1. amorphous SiO₂ surface with 4.1 OH groups per nm², band of the bend of OH bonded to Si (mixed with the motion of the slab's own bonds; the lower in wavenumber of 2 such; one mode per cell) at the reacting site before the step O-H* + SiHCl3 → O-SiHCl2* + HCl, 1.5 nm² cell: GGA-PBEsol (remark: such values missed their lab check in r2SCAN+rVV10; one small patch, and a learned potential made the glass; less sure, as it couples to atoms that were held) harmonic frequency 812 cm^-1